With r2SCAN+rVV10, we obtain for pyrochlore In2Ru2O7 a modulus of rigidity of 92 GPa and an E of 243 GPa.